DFT results

| Formula | System | Theory | Remark | Integrated IR absorption intensity per cell, polarised along the surface normal [km/mol] |
|---|---|---|---|---|
| dried non-crystalline SiO$_{2}$ with strained, surface-exposed Si and an areal density of 1.4 free OH per nm² | band of the O-H stretch of OH bonded to Si (one mode per cell) at the reacting site before the step O-H* + SiMe3(NMe2) → O-SiMe3* + HNMe2, 1.5 nm² cell | PBEsol | not checked against measurements; one small patch, and a learned potential made the glass | 6.5 |
| β-Si$_{3}$N$_{4}$(0001) with 6.0 NH$_{2}$/nm² and 6.0 NH/nm² | band of the symmetric N-H stretch of hydrogen-bonded NH2 bonded to Si (one mode per cell) at the reacting site before the step N-MoCl4* + NH3 → N-MoCl3(NH2)* + HCl (earlier: MoCl5 binds at N-H and loses Cl as HCl; one surface proton had also moved), 1.5 nm² cell | PBEsol | not checked against measurements | 5.0 |
| otherwise H-terminated Si(001)-2×1 | band of the O-H stretch of OH bonded to Ge (one mode per cell) at the reacting site after the step H2O(g) → OH* + H* (at the two atoms of one dimer (bare Ge and bare Ge)), 2.4 nm² cell | PBEsol | not checked against measurements; the product may have lower forms | 16 |
| hydroxylated (-111) face of monoclinic-phase HfO$_{2}$ with singly coordinated OH at 2.3 nm⁻² and bridging OH at 2.3 nm⁻² | band of the Hf-O stretch of OH bonded to two Hf (mixed with the skeletal bend at Hf bonded to three Cl and three O; one mode per cell) at the reacting site before the step O-H* + O-HfCl3* → (O)2HfCl2* + HCl (earlier: HfCl4 binds at O-H and loses Cl as HCl), 1.3 nm² cell | rev-vdW-DF2 | not checked against measurements; less sure, as it couples to atoms that were held | 6.0 |